DFT results

| Crystal | Space group | Functional | Remark | Result |
|---|---|---|---|---|
| (1 1 0)-oriented Sn₂Ag₃Si₃P₆ surface | I-43m | r2SCAN+rVV10 | may be polar | γ_surf 1.03 J/m2 |
| RhAlF₆ | Imma | DFT-r2SCAN | - | ρ 3.27 g/cm³; E_compound − E_competing phases 42 meV/atom; E_coh per atom 4.59 eV/atom |
| PtCa₈Ge₁₅O₄₀ | P2 | r2SCANh | - | volume per atom 10.8 Å^3/atom |
| (0 0 1)-oriented Bi₂Ta₄Hf₂Na surface | Pmmm | DFT-r2SCAN | - | γ_surf 0.17 J/m2 |